Simulation summary

## zinc-doped CuI (10^15.1 cm⁻³) codoped with cadmium (10^15 cm⁻³) and grown at T = 350 °C with anion share 1
HSE (33% exact exchange) defect energies in mass action results
log10 of the holes per cm³: 20.75